First-principles data

Calculations on a lone rhodium adatom at a B step on Rh(111) whose edge has tantalum in every second site with transition-state theory on r2SCAN+rVV10 with PBEsol's prefactor (remark: this method missed its lab check on barriers; the slab's magnetism may be an artefact; the added element's arrangement is assumed) yield a k_terrace per path for hopping (T = 25 °C) of 8.4e+08 s⁻¹, a k_terrace per path for hopping (T = 100 °C) of 4.1e+09 s⁻¹, a k_terrace per path for hopping (T = 250 °C) of 2.5e+10 s⁻¹ and a k_terrace per path for hopping (T = 400 °C) of 7e+10 s⁻¹.
Calculations on a single Ir adatom at a close-packed step on Ir(100) with transition-state theory on RPBE with r2SCAN+rVV10's prefactor (remark: the same calculation in r2SCAN+rVV10 missed its lab check on barriers) yield a k_terrace per path for hopping (T = 25 °C) of 1.3e-05 s⁻¹, a k_terrace per path for hopping (T = 100 °C) of 0.037 s⁻¹, a k_terrace per path for hopping (T = 250 °C) of 310 s⁻¹ and a k_terrace per path for hopping (T = 400 °C) of 47000 s⁻¹.
With transition-state theory on r2SCAN+rVV10, we obtain for a single Mo adatom at an Ge-substituted close-packed step of Mo(110), with every second edge atom replaced by Ge (remark: this method missed its lab check on barriers; the adatom is metastable, as it's lower once it enters or rearranges the surface; the slab's magnetism may be an artefact; the added element's arrangement is assumed) a k_terrace per path for hopping (T = 25 °C) of 80 s⁻¹, a k_terrace per path for hopping (T = 100 °C) of 9900 s⁻¹, a k_terrace per path for hopping (T = 250 °C) of 2.4e+06 s⁻¹ and a k_terrace per path for hopping (T = 400 °C) of 5e+07 s⁻¹.
With transition-state theory on RPBE with PBEsol's prefactor, we obtain for a lone copper adatom at a B step on Cu(111) whose edge has titanium in every second site (remark: the same calculation in r2SCAN+rVV10 missed its lab check on barriers; the slab's magnetism may be an artefact; the added element's arrangement is assumed; only a scale, as the barrier is under 3 kT) a k_terrace per path for hopping (T = 25 °C) of 3.4e+11 s⁻¹, a k_terrace per path for hopping (T = 100 °C) of 4.9e+11 s⁻¹, a k_terrace per path for hopping (T = 250 °C) of 7.4e+11 s⁻¹ and a k_terrace per path for hopping (T = 400 °C) of 9.3e+11 s⁻¹.